* orthorhombic CuZnAuO4 (#74): DFT (r2SCAN) energy of formation -0.67 eV/atom
* hexagonal Mg3Rh2Ag3 (#189): DFT (r2SCAN) nearest neighbours (Mg–Rh) 2.64 Å, nearest neighbours (Rh–Ag) 2.79 Å